Simulation summary

Formula; Symmetry; Functional; Volume [Å^3/atom]
Ta3Zn; Pm-3n; OFR2; 17